With r²SCAN+rVV10, we obtain for a perovskite SrHfO$_{3}$ supercell of 8 formula units with 2 Hf replaced by Sc and 1 O removed (min-energy config. found, stress = 0, SG Pm, axes a$_{pc}$ ≤ b$_{pc}$ ≤ c$_{pc}$) (remark: not checked against measurements; includes local shifts around the defects) a polar displacement parallel to a averaged over hafnium sites of 0.000 angstrom, an average b-axis polar displacement of hafnium atoms of 0.021 angstrom, a mean Hf polar displacement ⟨u$_{c}$⟩ of 0.015 angstrom and an ionic polarization P$_{ion}$ (nominal charges) of 2.1 μC cm⁻².

Calculations on N in place of O at the 180° domain wall on (100) in polar orthorhombic (Pca21) Hf0.5Zr0.5O2 (with the tetragonal pattern reversed and the polar layers in register, cations ordered in planes that alternate along c, charge -1, defect at (0.25, 0.25, 0.25) of the non-polar parent's cell, 4-fold O site, one defect per 51 Å² of wall) with HSE06 on r²SCAN+rVV10 geometries (remark: not checked against measurements; uncorrected for its images' field, which can attract the wall) yield a defect energy offset between the two domains, magnitude of 0.004 eV.